{"formula": "CaRuGa2(1 0 0) surface", "sg": "Pnma, orthorhombic", "case": "7.3 Å film", "xc": "HSE06", "remark": "doubtful: it includes the strain energy of another functional's geometry", "surface energy γ [J/m²]": 1.30}
{"formula": "La4SbAs2Te", "sg": "P2/m, monoclinic", "case": "neutral missing lanthanum atom (VLa) (next to 3 As, 1 Sb and 2 Te), 32-atom cell", "xc": "HSE06", "density of electronic states g(E) within roughly 0.4 eV on either side of the Fermi level [states/eV per atom]": 0.137}
{"formula": "NbW2S4Te2", "sg": "Cm", "case": "sheet, 1 layer", "xc": "HSEsol", "density of electronic states g(E) within roughly 0.2 eV on either side of the Fermi level [states/eV per atom]": 0.258}
{"formula": "Li3IrO4", "sg": "P-1", "case": "K substituting for Li (site 1 of 2), 1 in 18", "xc": "MS0", "calculated largest eigenvalue gap in the neighborhood of the Fermi level [eV]": 0.634, "calculated E_LUMO − E_HOMO [eV]": 0.634}